{"formula": "Ta impurity at the bcc Mo Σ9 (221)[1-10] symmetric tilt GB", "case": "Mo-site substitution, solute areal density 3.36 nm⁻²", "xc": "r²SCAN + Landauer transport", "remark": "this method missed its lab check on pure metals' clean boundaries; may not be converged", "Δγ_GB (specific resistance change from the clean GB) [fΩ m²]": -0.174, "specific resistance [fΩ m²]": 0.720, "1 − T̄ (T̄ = mean electron transmission probability) [%]": 46.3, "specific Landauer conductance (per unit area) [×10¹⁵ S/m²]": 0.6432}
{"formula": "Ru-site W in the Σ5 (310)/[001] symmetric tilt GB of RuAl with the CsCl structure", "case": "solute coverage 3.55 atoms/nm²", "xc": "LAK + Landauer transport", "remark": "the same calculation in r2SCAN missed its lab check on pure metals' clean boundaries; may not be converged", "Δγ_GB (specific resistance change from the clean GB) [fΩ m²]": 1.2, "specific resistance [fΩ m²]": 3.77, "1 − T̄ (T̄ = mean electron transmission probability) [%]": 83.1, "specific Landauer conductance (per unit area) [×10¹⁵ S/m²]": 0.2202}
{"formula": "F impurity in the coherent twin boundary (Σ3 [1-10](111) symmetric tilt) of FCC Cu", "case": "Cu-site substitution, solute areal density 1.51 nm⁻²", "xc": "LAK + Landauer transport", "remark": "the same calculation in r2SCAN missed its lab check on pure metals' clean boundaries; the solute hardly binds there; the solute's site lies off the boundary plane; may not be converged", "Δγ_GB (specific resistance change from the clean GB) [fΩ m²]": 0.161, "specific resistance [fΩ m²]": 0.187, "1 − T̄ (T̄ = mean electron transmission probability) [%]": 17.2, "specific Landauer conductance (per unit area) [×10¹⁵ S/m²]": 0.9226}
{"formula": "W impurity at the hcp Ru (11-21)[1-100] symmetric tilt GB", "case": "Ru-site substitution, solute areal density 1.19 nm⁻²", "xc": "r²SCAN + Landauer transport", "remark": "this method missed its lab check on pure metals' clean boundaries; may not be converged", "Δγ_GB (specific resistance change from the clean GB) [fΩ m²]": 0.039, "specific resistance [fΩ m²]": 0.435, "1 − T̄ (T̄ = mean electron transmission probability) [%]": 40.5, "specific Landauer conductance (per unit area) [×10¹⁵ S/m²]": 0.9316}